Sr2SnTiO6 (Fm-3m)
functional: PBEsol
ρ: 5.764 g/cc
mean nearest-neighbor separation: 2.126 Å
a-axis lattice constant: 7.961 Å
mean distance d_avg of the 8 nearest atoms from the Sr site: 2.815 Å

cubic RbCdCl3 (Pm-3m), on the lattice of CsCdCl3
functional: r2SCAN0
calculated minimum vertical band gap: 4.825 eV

rhombohedral PbCaSe2 (R-3m, rhombohedral)
functional: PBEsol
remark: without LO-TO splitting
highest Γ-point phonon frequency: 196 1/cm

rhombohedral Al2BiScO6 (R3, rhombohedral), [0001] axis strained by +1.6%, remaining dimensions unchanged
functional: mBJ
average electron effective mass: 0.80 mₑ

rhombohedral Al3ScO6 (R3, rhombohedral)
functional: MACE-MPA-0 (machine-learned potential)
elastic stiffness coefficient c44: 106.0 GPa
Poisson's ratio from the Hill-averaged bulk and shear moduli: 0.268
polycrystalline longitudinal sound velocity: 9.528 km s⁻¹
transverse elastic wave velocity in the polycrystal: 5.368 km s⁻¹
θD^el: 841.2 K

monoclinic SnCuInAg (Pm, monoclinic), P = 1.5 GPa
functional: PET-MAD-S 1.6 (machine-learned potential)
cell volume per atom: 20 Å³ per atom

monoclinic Ag3Pt (P2/m, monoclinic)
functional: revPBE
density of states within about 0.2 eV of the Fermi energy: 0.340 states/eV per atom
average Fermi velocity: 8.173 10⁵ m/s

monoclinic GeCSe4 (C2/m, monoclinic)
functional: PBEsol
remark: doubtful
orientationally averaged effective hole mass (harmonic average): 0.147 mₑ

AlPN2, 2D form
functional: r2SCAN
calculated energy band gap: 2.0 eV

SiBr3 (C2/m), +1.12% shear strain between [100] and [010]
functional: rev-vdW-DF2
ΔE vs. the undeformed cell: 0.094 meV/atom
tangential stress: 0.078 GPa

MoGeSi (I4mm)
functional: RPBE
cell volume per atom: 15 Å³ per atom

orthorhombic TaNBr (Cmmm, orthorhombic)
functional: PBE
a-axis lattice constant: 6.763 Å
b-axis lattice constant: 9.748 Å
lattice parameter c: 3.183 Å
ρ: 8.701 g/cc
mean nearest-neighbor separation: 2.248 Å
min. Ta–1NN distance: 2.025 Å